DFT results

According to B3LYP-D4/C-PCM, the third saddle point along the reaction path for V–O bond rupture by HF in water-solvated VO(OH)2-OVO(OH)2 (cluster model for V2O5) (3 further explicit waters, etchant at 1 mol/L, a path on which the metal first binds the new group; at this point: V-O breaks) has a d(V–O) for the bond to the leaving group of 2.563 Å and a magnitude of the unstable-mode frequency of 70 cm-1.